compound	space group	system	method	result
Mo1 Ru11	#25	+1% uniaxial strain along [100]	CHGNet 0.3.0 (machine-learned potential)	atomic volume 14.1 Å³ per atom
ordered AlP<sub>0.75</sub>As<sub>0.25</sub>	#38	-1.2% biaxial strain in the (001) plane	PET-OMat-S (machine-learned potential)	ΔE vs. the undeformed cell 2.398 meV/atom; ⟨σ<sub>∥</sub>⟩ (tension positive) -1.506 GPa